Calculated properties

- monoclinic ZrO2 (P21/c), Se on O's site, on the O site with 4 Zr neighbours at a mean 2.21 Å, net spin 0 μB at charge +6 and 1 μB at charge +5, in a metastable form at charge +6: hybrid DFT (HSE06) (remark: it has rearranged away from the named sites; one charge is never the lowest (negative U); an unsure charge correction; one vibration describes it poorly; such values missed their lab check) Huang–Rhys S of the final charge state +6 after a vertical transition at the geometry of charge state +5 75, effective mode energy in charge state +6, one-dimensional +6/+5 configuration coordinate 23 meV, Huang–Rhys S of the final charge state +5 after a vertical transition at the geometry of charge state +6 150, effective mode energy in charge state +5, one-dimensional +6/+5 configuration coordinate 19 meV
- wurtzite ZnO (P63mc), S on O's site, net spin 0 μB at charge +2 and 1 μB at charge +1: hybrid DFT (HSE06) (remark: one charge is never the lowest (negative U); one vibration describes it poorly; from an extrapolated curve; such values missed their lab check) Huang–Rhys S of the final charge state +2 after a vertical transition at the geometry of charge state +1 46, Huang–Rhys S of the final charge state +1 after a vertical transition at the geometry of charge state +2 86